Within r2SCAN with spin–orbit coupling, C7H8Br2 (P-1) is found to have a valence-band spin splitting of 0.00 meV, a valence-band linear Rashba/Dresselhaus spin-splitting coefficient of 0.00 eV Å, a spin splitting of the conduction band of 0.00 meV and a k-linear conduction-band spin-splitting coefficient of 0.00 eV Å.